Simulation summary

At the r2SCAN0 level, Y$_8$Sc$_7$SbO$_{24}$ (No. 1) (no spin) shows a ΔE$_f$ of -3.71 eV atom⁻¹.